Crystal, Symmetry, System, Method, Remark, Result
TiMo3SSe7, Cm, -, mBEEF, -, DOS near EF (about ±0.4 eV) 0.327 states/eV per atom
MgZrPd2, I-4m2, -, MACE-MPA-0 (machine-learned potential), -, bulk modulus K 90 GPa
Cd3Zn2Te4Se, Cm, 6 GPa, HSE, -, lattice parameter along the a axis 14.20 Å; length of lattice vector b 4.285 Å; lattice constant c 10.62 Å; crystal density 6.240 g/cm³; nearest-neighbor distance averaged over all atoms 2.574 Å; minimum first-shell distance around Zn 2.404 Å
Mg6Co2Ag, P-3m1, -, MACE-MPA-0 (machine-learned potential), -, elastic stiffness constant C44 17.12 GPa; ν_VRH 0.336; aggregate compressional wave velocity VP 4.735 km s⁻¹; vt (polycrystal) 2.355 km s⁻¹; Debye temperature from elastic constants 303.8 K
Ba2FePbO6, Fm-3m, -, HSE12s, not the ground state, maximum spin magnetic moment on a single atom 3.924 μ_B
Sc3Hf2ZrIr6, Cmmm, -, r2SCAN+SOC, -, atomic volume 17 Å³/atom
pyrochlore Lu2V2O7, Fd-3m, at 4 GPa, GGA-PBEsol, -, atomic volume 11 Å³/atom
B2AsN, R3m, -, HSE, -, atomic volume 10 Å³/atom
Rb2CdTiO4, I-4, -, GGA-PBEsol, -, G_VRH 13.22 GPa; isotropic Young's modulus in the Voigt–Reuss–Hill (VRH) scheme 36.10 GPa; elastic stiffness constant C11 98.10 GPa; elastic stiffness constant C12 32.55 GPa; elastic stiffness constant C13 43.60 GPa
BaAuGa2, Cmcm, in the BaCuGa2 lattice, PET-OMAD-S (machine-learned potential), -, G_VRH 23.48 GPa; isotropic Young's modulus in the Voigt–Reuss–Hill (VRH) scheme 63.49 GPa; ν_VRH 0.352; aggregate compressional wave velocity VP 3.394 km s⁻¹; vt (polycrystal) 1.623 km s⁻¹; Debye temperature from elastic constants 193.8 K
Ca5MnSe6, C2/m, -, EV93, -, maximum spin magnetic moment on a single atom 4.422 μ_B
Co2CrS4, I-42m, -, HSE, doubtful, magnetization M 0.6 Bohr magnetons per atom
VTi2Si2C5, P3m1, -, r²SCAN, -, magnetization M 0.1 Bohr magnetons per atom
Sn2S3Se, C2/m, +2% (001) biaxial strain, r2SCAN+D3(BJ), -, atomic volume 25 Å³/atom
MoAg, Pm-3m, -, HSE, -, DOS near EF (about ±0.2 eV) 0.855 states/eV per atom; average vF 6.175 10⁵ m/s
Ca2YTe3, P-3m1, -, WC, -, DOS near EF (about ±0.2 eV) 0.291 states/eV per atom